First-principles data

## adsorbate-free α-Al2O3(0001), reaction Al(OCH3)3* + 3 H* (on O) → Al vacancy holding 3 H + Al(OCH3)3(g) at a top Al atom (originally bonded to 3 O), 1.37 nm² cell
ωB97M-V//r²SCAN+rVV10 results
remark: not checked against measurements
energy to desorb the etch product: 7.21 eV

## fluorinated m-ZrO2(-111) with 18.0 F/nm², reaction Zr(OCH3)* + 3 F* → Zr vacancy + ZrF3(OCH3)(g) at a top Zr atom (originally bonded to 6 F; already out on the surface, 6.4 Å from its lattice site), in a rebuilt form of the surface, 1.33 nm² cell
HSE06-D3(BJ)//r²SCAN+rVV10 results
remark: not checked against measurements; includes a rearrangement of the surface; the surface has many rebuilt forms, and lower ones may exist; the surface is metastable, as it has a lower form
energy to desorb the etch product: 2.49 eV